CaFNSr (R3m)
functional: r2SCAN+SOC
mean electron effective mass: 0.42 m_e

BiSbOS2 (Cmc21)
functional: MACE-MPA-0 (machine-learned potential)
elastic Debye temperature: 177.0 K

Pt4In7Fe (Immm), close pair
functional: r²SCAN
remark: doubtful: the run may have ended in a false, metastable or unconverged electronic or spin state
interaction energy of the pair (negative for attraction): -0.087 eV

Al2InSb3 (C2)
functional: MS-PBEl
calculated band gap: 1.2 eV

KNaGdTaO5 (P4/nmm), Cl substituting for O (6-fold site), 1 in 20
functional: r²SCAN
net spin moment of the cell: 29 μB
largest spin moment on one atom: 6.755 μB

C3Cu2S3 (P-1), Be_Cu defect (site 2 of 3), 1/8 substitution
functional: HSE06
substitution energy: -0.6 eV

(010)-oriented CeP2 surface (P21/c), 6.2 Å thick layer
functional: BEEF-vdW
remark: doubtful: it includes the strain energy of another functional's geometry
surface energy: 0.8 J/m2

Hf2S4Te2V, Cl_S defect (next to 1 Hf and 2 V) in a sheet, 1/12 substitution
functional: HSE06
remark: doubtful: this k-mesh is coarse for a metal
work function: 5.7 eV